Calculated properties

| compound | symmetry | system | theory | remark | result |
|---|---|---|---|---|---|
| S_O near the amorphous HfO2/MoS2 monolayer heterointerface | - | 1.4 Å into the amorphous HfO2 from interface 2, at a site bonded to 3 Hf | HSE06+D3(BJ) | one site in one model; shallow levels aren't counted; includes a wider rearrangement of the stack; a more oxidized form may be more stable; its depth differs with its charge | stable charge with the Fermi level at the VBM of monolayer MoS2 6 e; stable charge with the Fermi level at the CBM of monolayer MoS2 0.00 e |
| neighbouring Mg_B + V_N pair in unsupported monolayer h-BN | - | - | rev-vdW-DF2 | depends on the cell's size; not checked against measurements | formation energy when neutral (from hcp Mg, α-B and N2 gas) 7.70 eV |
| surface-fluorinated monoclinic HfO2(-111) (F coverage: 18.3 atoms/nm²) | - | reaction Hf(tfac)3* + F* + Htfac(g) → Hf(tfac)4* + HF(g) (tfac = trifluoroacetylacetonate) at a top Hf atom (originally bonded to 6 F; already out on the surface, 6.3 Å from its lattice site), in a rebuilt form of the surface, 1.31 nm² cell | r2SCAN+rVV10 | not checked against measurements; a state may be metastable; crowded by its periodic images; includes a rearrangement of the surface; the surface has many rebuilt forms, and lower ones may exist; the surface is metastable, as it has a lower form | reaction energy of the ligand's uptake -0.01 eV |
| IrSi | Pnma | F trapped at a vacancy of Si, F next to 4 Ir, including the vacancy's formation, F taken from F2 gas, removed Si referred to the pure element | r2SCAN+rVV10 on rescaled r2SCAN geometries | not checked against measurements | solution energy (without zero-point energy) 1.81 eV; solution energy (with zero-point energy from r2SCAN) 1.81 eV |
| interstitial Ru in amorphous MgAl2O4 | - | charge -1, Fermi level at mid-gap, mean over cells' lowest sites | DD-PBE0 on r2SCAN geometries | not checked against measurements; a learned potential made the glass | solution energy (against a free Ru atom) 1.07 eV |
| ordered Mg0.5Zn0.5Se | P-4m2, #115 | La_Mg, an ordered alloy | DD-RSH-CAM | this method missed its lab check | highest stable charge 1 e; lowest stable charge 0.00 e |
| La-doped wurtzite ZnO with La on 4.17% of cation sites and charge-compensating vacancies on 2.08% of cation sites | - | stress-free, one quasi-random Zn45La2O48 cell, lowest unconstrained path found for polarization reversal in 48 formula units | DFT-LDA | not checked against measurements | switching barrier 54.1 meV per formula unit |
| Ga adatom on Pt(111) | - | - | transition-state theory on RPBE with r2SCAN+rVV10's prefactor | the same calculation in r2SCAN+rVV10 missed its lab check on barriers; only a scale, as the barrier is under 3 kT | rate per path of hopping in the easiest direction (250 °C) 1.3e+11 s⁻¹; rate per path of hopping in the easiest direction (400 °C) 2.6e+11 s⁻¹ |